{"formula": "MnSeSN3Cl2", "sg": "P-1, #2", "xc": "hybrid DFT (HSE06)", "magnetic moment per atom [μB per atom]": 0.25}